Simulation summary

HSE predicts that interstitial H near the interface of SiO2 on Si(001) under 1.5% biaxial compression (5.7 Å from interface 1 in a-SiO$_{2}$, bonded to 1 O for q = +1 and to 1 Si for q = -1) (remark: one site in one model) has a net spin moment (charge state -1) of 0.00 μB, a length of the H atom's shortest bond, to Si (charge state -1) of 1.519 Å and an intrinsic atomic orbital (IAO) charge of the H atom (charge state -1) of -0.29 e.

HSE predicts that H interstitial defect in the vicinity of the orthorhombic Hf$_{0.5}$Zr$_{0.5}$O$_{2}$(100)/a-SiO$_{2}$ interface (2.8 Å inside a-SiO$_{2}$ from interface 2, coordinated by 1 O (q = +1) or by 1 Si and 1 Zr (q = -1)) (remark: one site in one model; its depth differs with its charge) has a net spin moment (charge state +1) of 0.00 μB, a length of the H atom's shortest bond, to O (charge state +1) of 0.973 Å and an intrinsic atomic orbital (IAO) charge of the H atom (charge state +1) of 0.40 e.

HSE gives O2 on S's site in free-standing monolayer 1T-SnS2 (remark: such sites, shapes and spins missed their lab check) a net spin moment (charge +2) of 0.0 μB, a net spin moment (charge +1) of 1 μB and a net spin moment (charge 0) of 0.0 μB.

HSE predicts that an O vacancy near the interface of HfO$_{2}$/SiO$_{2}$ on the (001) surface of Si (3.5 Å deep in amorphous HfO$_{2}$ from its first interface with SiO$_{2}$, interface 2, site bonded to 3 Hf) (remark: one site in one model; the defect moves or rebonds away from this site) has a net spin moment (charge state +2) of 0.00 μB and a shortest distance across the vacancy, Hf-Hf (charge state +2) of 3.25 Å.

r²SCAN+rVV10 predicts that one Al atom on a substrate-free 1T-SnS$_{2}$ single layer with an isolated S vacancy in the upper atomic plane of S (in its adsorbed configuration, reached from the upper face) has a net spin moment of 1 μB.

HSE predicts that an O vacancy near the interface of SiO2 on Si3N4 (0.2 Å into the amorphous Si3N4 from interface 1, at a site bonded to 2 Si) (remark: one site in one model; the defect moves or rebonds away from this site) has a net spin moment (charge state +1) of 1 μB, a shortest distance across the vacancy, Si-Si (charge state +1) of 4.82 Å and a largest Hirshfeld spin of one atom, on Si (charge state +1) of 0.63 μB.

HSE gives a Si vacancy near the interface of HfO2 on Si(001) (3.1 Å into the Si from interface 1, the upper (001) face of Si against HfO2, at a site bonded to 4 Si) (remark: one site in one model) a net spin moment (charge state +2) of 0.00 μB and a shortest distance across the vacancy, Si-Si (charge state +2) of 2.41 Å.

HSE gives Re on Mo's site beside O on S's site in free-standing monolayer 2H-MoS2 (remark: the spin is unsure; such sites, shapes and spins missed their lab check) a net spin moment (charge -1) of 0.0 μB.